DFT results

## Cd2 S1 Te2 Zn1 (space group Cm, no. 8), (010) surface, d_slab = 4.4 Å
PBE0@PBE results
electron affinity χ: 2.9 eV

## alpha-tin(II) oxide (space group P4/nmm, no. 129), neutral lithium interstitial (Li_i), -0.75% biaxial strain in the (001) plane, 32-atom supercell
r²SCAN results
mean density of states in a window of roughly ±0.4 eV centred on EF: 0.064 states/eV per atom

## Al5 As3 P2 (space group I-4m2, no. 119), (100) surface, d_slab = 5.9 Å
HSE results
IP: 5.9 eV

## C1 Hf2 N1 (space group Pmmn, no. 59)
GGA-PBEsol results
mean density of states in a window of roughly ±0.2 eV centred on EF: 0.188 states/eV per atom

## Se1 Te3 Zn4 (space group Cm, no. 8)
r²SCAN results
atomic volume: 27 Å³/atom

## Th2Al (space group I4/mcm), (101) surface, 13.5 Å film
LDA results
remark: doubtful: it includes the strain energy of another functional's geometry
surface energy per unit area: 1.5 J m-2

## Li3Ag (space group Fm-3m), neutral Ag vacancy, 32-atom cell
LAK results
mean density of states in a window of roughly ±0.4 eV centred on EF: 0.331 states/eV per atom

## hafnium(III) nitride (space group P6_3/mmc, no. 194)
WC results
mean density of states in a window of roughly ±0.2 eV centred on EF: 0.265 states/eV per atom

## calcium nitride chloride (space group P-3m1, no. 164), oxygen atom occupying a nitrogen lattice site (ON), 1 out of 9
GGA-PBE results
remark: doubtful
total spin magnetic moment of the cell: 0.281 Bohr magnetons
maximum spin magnetic moment on a single atom: 0.005 Bohr magnetons

## Sn2GeSi (space group P-4m2), neutral Si vacancy, 32-atom cell, from the pure elements
GGA-PBEsol results
formation energy E_f: 0.9 eV

## Al2 Ga1 N3 (space group P3m1, no. 156), neutral nitrogen vacancy (VN) (next to 1 Al and 3 Ga), vs. pure elements, 24 atoms/cell
GGA-PBEsol results
formation energy E_f: 3.8 eV

## fluorite-type CoSi2 (space group Fm-3m)
r²SCAN results
K0: 198 GPa
experimental value: CoSi2 (Fm-3m): bulk modulus 158 GPa (298 K, 660 A film on Si(100), from fitted C11 and C12, Brillouin scattering)